Crystal, Case, Theory, Remark, Result
Si(110):H, "reaction H* + H* → H2(g) (recombinative desorption) at two top atoms that surface each other across a trough (Ge-H and Ge-H), 1.25 nm² surface cell", RPBE//r2SCAN+rVV10, r2SCAN+rVV10 missed its lab check on barriers, activation barrier 1.68 eV; reverse barrier (from the adsorbed products) 0.26 eV
"H-covered Si(001)-2×1, strained by −1.5% in its plane", "reaction H* + H* → H2(g) (recombinative desorption; both atoms leave one Si atom) with both atoms from the first of two neighbouring top atoms that aren't dimerised (SiH-H and SiH-H), 2.29 nm² cell", rev-vdW-DF2//r2SCAN+rVV10, r2SCAN+rVV10 missed its lab check on barriers; a higher saddle may lie on the way, activation barrier 1.85 eV; reverse barrier (from the adsorbed products) 0.44 eV
α-AlF₃(011̄2) with an added AlF₃ monomer, "ligand transfer F* + BCl3 → Cl* + BFCl2, which hands Cl to the added Al atom (originally bonded to 5 F), 1.92 nm² surface cell", RPBE//r2SCAN+rVV10, r2SCAN+rVV10 missed its lab check on barriers; a higher saddle may lie on the way; much of the barrier may be the way back from a partly reacted state; the barrier may be largely the molecule's release from another site, "activation barrier (from the adsorbed state) 0.58 eV; transition-state energy (relative to the separated reactants) 0.75 eV; reverse barrier (from the adsorbed products) 0.83 eV; overall barrier (largest rise from any state to a later one, desorption included) 0.75 eV"
"SiO₂(0001) (α-quartz, 9.7 geminal SiOH/nm²)", "etch step (*O)2SiF2 + H2O(g) + H2O(g) → (*O)SiF2(OH) + *OH + H2O(g) (H2O breaking the Si-O back bond, with a second H2O as the proton's relay), 1.44 nm² surface cell", HSE06-D3(BJ)//r2SCAN+rVV10, r2SCAN+rVV10 missed its lab check on barriers, activation barrier (from the adsorbed state) 1.54 eV; transition-state energy (relative to the separated reactants) 0.36 eV; reverse barrier (from the adsorbed products) 0.86 eV
clean tungsten (110) surface, "reaction aniline → NHPh* + H* (dissociative adsorption), 1.13 nm² surface cell", rev-vdW-DF2//r2SCAN+rVV10, r2SCAN+rVV10 missed its lab check on barriers, activation barrier (from the adsorbed state) 0.89 eV; transition-state energy (relative to the separated reactants) -2.31 eV; reverse barrier 1.00 eV
pristine (100) surface of TiN, "reaction [CH3S]* + MoCl5 → Cl* + [CH3S]MoCl4 at a full inhibitor layer of methanethiol (bound by MeSH → CH3S* + ½ H2; 6.2 per nm²), 1.78 nm² supercell", r2SCAN+rVV10, "not checked against measurements; from a constrained structure, not a true saddle; its electronic state is in doubt; the adsorbed precursor is ionized, so this holds only at about one per cell", activation barrier (from the adsorbed state) 0.93 eV
"clean Si(001)-2×1, with its top layer of Ge", "reaction Pb (adatom) + Ge (top layer) → Pb (top layer) + Ge (adatom) (an adatom's exchange into the top layer), 2.36 nm² cell", HSE06-D3(BJ)//r2SCAN+rVV10, not checked against measurements; a spin crossing wasn't calculated; a structure isn't fully relaxed; its electronic state is in doubt, activation barrier 1.50 eV; reverse barrier 0.74 eV
"Mo native oxide, modeled as a-MoO₃ with 4.1 OH/nm²", "reaction O-H* + Ru(acac)2(CO)2 → O-Ru(acac)(CO)2* + Hacac (Ru(acac)2(CO)2 = bis(acetylacetonato)dicarbonylruthenium), 1.46 nm² supercell", optB88-vdW//r2SCAN+rVV10, "r2SCAN+rVV10 missed its lab check on barriers; from a constrained structure, not a true saddle; one patch of a glass that a learned potential made", activation barrier (from the adsorbed state) 0.70 eV; transition-state energy (relative to the separated reactants) -0.66 eV
Cu(111) (clean surface), "reaction BuPO3H2 → O2P(OH)Bu* + H* (by O-H scission; BuPO3H2 = butylphosphonic acid), 1.48 nm² supercell", RPBE//r2SCAN+rVV10, r2SCAN+rVV10 missed its lab check on barriers, activation barrier (from the adsorbed state) 0.91 eV; transition-state energy (relative to the separated reactants) 1.13 eV
"Ge(100)-(2×1), with one H on each dimer atom", "etch step (*Ge)2(*GeH)GeF + HF(g) + NH3(g) → (*Ge)2GeF2 + *GeH2 + NH3(g) (HF breaking the Ge-Ge dimer bond, with NH3 as the proton's relay), 1.28 nm² cell", r2SCAN+rVV10, this method missed its lab check on barriers, "activation barrier (from the adsorbed state) 0.71 eV; transition-state energy (relative to the separated reactants) -0.42 eV; reverse barrier (from the adsorbed products) 0.53 eV; overall barrier (largest rise from any state to a later one, desorption included) 0.71 eV"
amorphous Al₂O₃ film surface with an areal OH density of 7.2/nm², "reaction O-H* + Hf(MeCp)2Me2 → O-Hf(MeCp)2Me* + CH4 (Hf(MeCp)2Me2 = dimethylbis(methylcyclopentadienyl)hafnium), 2.22 nm² supercell", rev-vdW-DF2//r2SCAN+rVV10, r2SCAN+rVV10 missed its lab check on barriers; includes a surface proton's move; one patch of a glass that a learned potential made; the slab has a lower form, activation barrier (from the adsorbed state) 0.31 eV
otherwise H-terminated 4H-SiC(0001) with bilayer steps, "reaction SiH4(g) → SiH3* + H* (dissociative adsorption; SiH3 goes to the C atom and H to the Si atom) at an atom of a step's edge and a top atom bonded to it (bare C and bare Si), 2.62 nm² surface cell", ωB97M-V//r2SCAN+rVV10, r2SCAN+rVV10 missed its lab check on barriers, activation barrier (from the adsorbed state) 0.18 eV; transition-state energy (relative to the separated reactants) -0.31 eV; reverse barrier 2.49 eV
amorphous Si3N4, "reaction Si-N + NH3 → Si-NH2 + H-N of one molecule with one Si-N bond, mean over 3 typical bonds", PBE0-D3(BJ) on r2SCAN+rVV10 geometries, "barely checked against measurements; a learned potential made the glass; probably about 0.2 eV too low, to judge by coupled cluster on molecules; many such bonds gave no path; at some sites the attacked bond doesn't fully break; at some sites a higher saddle may lie on the way; at some sites it includes the molecule's move from another atom, where it may react more easily; at some sites the molecule is no longer intact at the start", activation barrier (from the molecule's lowest state beside the bond) 1.10 eV
clean ruthenium (0001) surface, "reaction Ru(dmbd)(CO)3 → Ru(dmbd)(CO)2* + CO* (dissociative adsorption; dmbd = 2,3-dimethylbutadiene), 1.01 nm² surface cell", RPBE//r2SCAN+rVV10, r2SCAN+rVV10 missed its lab check on barriers; a lower path may exist, activation barrier (from the adsorbed state) 0.09 eV; transition-state energy (relative to the separated reactants) -0.71 eV; reverse barrier 0.07 eV
bare (101̄0) surface of wurtzite ZnO, "ligand transfer O* + MoF6 → O-MoF5* + F*, which hands F to a top Zn atom (originally bonded to 3 O), 1.34 nm² surface cell", HSE06-D3(BJ)//r2SCAN+rVV10, not checked against measurements; a higher saddle may lie on the way; the saddle may be that of another motion, activation barrier (from the adsorbed state) 0.34 eV; transition-state energy (relative to the separated reactants) -1.87 eV; reverse barrier 0.10 eV
pristine C54-TiSi₂(001), "reaction Ru(cymene)(chd) → C16H21Ru* + H* (by C-H scission; Ru(cymene)(chd) = (1,3-cyclohexadiene)(p-cymene)ruthenium), 1.57 nm² supercell", optB88-vdW//r2SCAN+rVV10, r2SCAN+rVV10 missed its lab check on barriers; a higher saddle may lie on the way; the adsorbed molecule has a nearly broken bond; the slab has a lower form, activation barrier (from the adsorbed state) 0.35 eV
a-HfO₂, "reaction Hf-O + NH3 → Hf-NH2 + H-O of one molecule with one Hf-O bond, bond with min. ETS among those tested", r2SCAN on r2SCAN+rVV10 geometries, "barely checked against measurements; a learned potential made the glass; probably about 0.2 eV too low, to judge by coupled cluster on molecules; the search is unsure in glasses with a metal; the attacked bond doesn't fully break; includes the molecule's move from another atom, where it may react more easily", activation barrier (from the molecule's lowest state beside the bond) 0.72 eV
a-CaMgSi₂O₆, "reaction Mg-O + H2O → Mg-OH + H-O of one molecule with one Mg-O bond, at one 2.02 Å bond picked for a low transition state and for a low product, with the attacked Mg bonded to 5 O, and the leaving O to 1 Si, 1 Mg and 1 Ca at angles of 88° and 118° to the bond", r2SCAN+rVV10, "barely checked against measurements; a learned potential made the glass; other bonds change too; probably about 0.2 eV too low, to judge by coupled cluster on molecules; the search is unsure in glasses with a metal; includes the molecule's move from another atom, where it may react more easily; the attacked bond doesn't fully break", activation barrier (from the molecule's lowest state beside the bond) 0.32 eV
LaF₃(0001), "ligand transfer F* + AlCl(CH3)2 → Cl* + AlF(CH3)2, which hands Cl to a top La atom (originally bonded to 9 F), 1.33 nm² surface cell", ωB97M-V//r2SCAN+rVV10, r2SCAN+rVV10 missed its lab check on barriers; a higher saddle may lie on the way; a lower path may exist; the saddle may be that of another motion, "activation barrier (from the adsorbed state) 0.48 eV; transition-state energy (relative to the separated reactants) -1.44 eV; reverse barrier (from the adsorbed products) 1.10 eV; overall barrier (largest rise from any state to a later one, desorption included) 2.11 eV"
GaSb(110) surface without adsorbates, "reaction Mg (adatom) + Ga (top layer) → Mg (top layer) + Ga (adatom) (an adatom's exchange into the top layer), 1.58 nm² surface cell", r2SCAN+rVV10, not checked against measurements, activation barrier 0.85 eV; reverse barrier 0.59 eV; overall barrier (largest rise from any state to a later one) 0.85 eV
"clean Si(001)-2×1 with one Sn atom at the nearest top-layer site of the same type, not bonded to the site", "reaction PH3(g) → PH2* + H* (dissociative adsorption) at the two atoms of one dimer (bare Si and bare Si), 2.36 nm² surface cell", HSE06-D3(BJ)//r2SCAN+rVV10, r2SCAN+rVV10 missed its lab check on barriers; the adsorbed state is at another site, activation barrier (from the adsorbed state) 0.95 eV
AlN(101̄0) surface without adsorbates, "reaction Ge (adatom) + Al (top layer) → Ge (top layer) + Al (adatom) (an adatom's exchange into the top layer), 1.23 nm² surface cell", ωB97M-V//r2SCAN+rVV10, not checked against measurements, activation barrier 2.64 eV; reverse barrier 1.57 eV
"Cu₂O(100) with bridging OH at an areal density of 5.6/nm², standing in for copper's native oxide", "reaction CoCp(CO)2 → C7H4CoO2* + H* (by C-H scission; CoCp(CO)2 = dicarbonyl(cyclopentadienyl)cobalt), 1.43 nm² supercell", rev-vdW-DF2//r2SCAN+rVV10, r2SCAN+rVV10 missed its lab check on barriers, activation barrier (from the adsorbed state) 1.34 eV; transition-state energy (relative to the separated reactants) 0.69 eV
"hydroxylated rutile SnO2(110), with 4.7 terminal OH and 4.7 bridging OH per nm²", "reaction O-H* + ZnCl2 → O-ZnCl* + HCl (first ligand exchange), 1.29 nm² cell", rev-vdW-DF2//r2SCAN+rVV10, r2SCAN+rVV10 missed its lab check on barriers; a higher saddle may lie on the way; sensitive to the slab's thickness, "activation barrier (from the adsorbed state) 1.05 eV; transition-state energy (relative to the separated reactants) -0.10 eV; reverse barrier (from the adsorbed products) 0.24 eV; overall barrier (largest rise from any state to a later one, desorption included) 1.23 eV"
clean AlN(000-1)-2×2 with Al adatoms, "reaction Ga(CH3)3(g) → Ga(CH3)2* + CH3* (dissociative adsorption; Ga(CH3)2 goes to the N rest atom and CH3 to the Al adatom) at an adatom and the nearest rest atom (bare Al and bare N), 1.00 nm² cell", rev-vdW-DF2//r2SCAN+rVV10, r2SCAN+rVV10 missed its lab check on barriers, activation barrier (from the adsorbed state) 0.10 eV; transition-state energy (relative to the separated reactants) -2.39 eV; reverse barrier 0.80 eV
a-InGaZnO₄, "reaction In-O + H2O → In-OH + H-O of one molecule with one In-O bond, one In–O bond (2.13 Å, chosen for a low saddle-point energy), In under attack 5-fold coordinated by O, leaving O shared by 1 Ga and 2 In at 94° and 120° to the bond", PBE0-D3(BJ) on r2SCAN+rVV10 geometries, "barely checked against measurements; a learned potential made the glass; other bonds change too; probably about 0.2 eV too low, to judge by coupled cluster on molecules; the search is unsure in glasses with a metal; includes the molecule's move from another atom, where it may react more easily; the attacked bond doesn't fully break", activation barrier (from the molecule's lowest state beside the bond) 0.70 eV
Cl-terminated Ge(001)-(2×1), "reaction C (second layer) + Ge (top layer) → C (top layer) + Ge (second layer) (direct exchange between the top two layers; the two bonded atoms swap places directly, with no adatom or vacancy to help), 2.56 nm² surface cell", RPBE//r2SCAN+rVV10, not checked against measurements, activation barrier 2.56 eV; reverse barrier 2.00 eV
amorphous WO₃ with 4.1 OH/nm² (model of the native oxide on W), "reaction RuCpEt(CO)2 → Ru(C5H5)(CO)2* + Et* (RuCpEt(CO)2 = dicarbonyl(cyclopentadienyl)(ethyl)ruthenium), 1.46 nm² supercell", HSE06-D3(BJ)//r2SCAN+rVV10, "r2SCAN+rVV10 missed its lab check on barriers; from a constrained structure, not a true saddle; one patch of a glass that a learned potential made", activation barrier (from the adsorbed state) 1.02 eV; transition-state energy (relative to the separated reactants) 0.07 eV
amorphous SiBCN with 8% H (modelled as Si28B24N54C8H10), "reaction Si-C + HF → Si-F + H-C of one molecule with one Si-C bond, at the bond with the lowest transition state found", r2SCAN on r2SCAN+rVV10 geometries, "barely checked against measurements; the glass is a bond-switching model; this glass's gap and easiest reactions may be those of defects; probably about 0.2 eV too low, to judge by coupled cluster on molecules; the molecule may have easier ways to react; the attacked bond doesn't fully break", activation barrier (from the molecule's lowest state beside the bond) 0.19 eV